DFT results

RbTl2NpCl6 (space group R3) was studied in r²SCAN+rVV10, where its magnitude of the Np spin magnetic moment with spin-orbit coupling equals 3.54 μ_B and its net spin magnetisation including spin-orbit coupling equals 3.88 μB per formula unit.

Within r2SCAN, Zr8Cu3Ag (space group #123) is found to have an average partial charge on copper by Bader partitioning of -1.27 e and an average partial charge on silver by Bader partitioning of -1.16 e.

PdSbTe (space group #14) was studied in r²SCAN+rVV10, where its occupation n_4d per Pd atom equals 9.2, its Pd 4d-band center vs. E_F (occupied states) equals -3.86 eV, its occupation n_5s per Sb atom equals 1.8, its Sb 5s-band center vs. E_F (occupied states) equals -9.45 eV, its occupation n_5p per Sb atom equals 3.1 and its Sb 5p-band center vs. E_F (occupied states) equals -3.61 eV.

Li3USn2Se6 (space group #12) was studied in HSE06, where its computed E_g equals 1.07 eV.

Within r2SCAN, BaCu2(PO4)2 (space group #2) is found to have a volume per atom of 14.0 Å3/atom.

Within r²SCAN+rVV10, C4H10Cl2NOP (space group #14) is found to have an electric field gradient V_zz at P of -7.18 ×10²¹ V/m², a quadrupole asymmetry parameter for phosphorus of 0.49, an electric field gradient V_zz at O of 8.12 ×10²¹ V/m², a quadrupole asymmetry parameter for oxygen of 0.09, a size of the O NMR quadrupolar coupling C_Q of 5.03 MHz and a highest O NQR frequency of 1.51 MHz.

Ag3Ni3TeO8 (space group #12) was studied in r²SCAN+U, where its C11 equals 201 GPa, its C12 equals 68.8 GPa, its C13 equals 51.3 GPa, its C22 equals 201 GPa, its C23 equals 69.5 GPa and its C33 equals 279 GPa.

NiPtO3 (space group #148) was studied in GW (G0W0@r²SCAN), where its computed minimum direct energy gap equals 3.03 eV, its computed band gap including spin-orbit coupling equals 2.96 eV, its quasiparticle residue at the top of the valence band equals 0.71 and its quasiparticle renormalization factor Z at the CBM equals 0.72.